Calculated properties

TaSbO5 (Amm2)
functional: GGA-PBE
configurational energy (Cmcm ordering taken as zero): 33.15 meV atom⁻¹